DFT results

With DFT (r2SCAN), we obtain for CsI2Br (space group Pnma, no. 62) a formation energy from the elements of -1.1 eV atom⁻¹.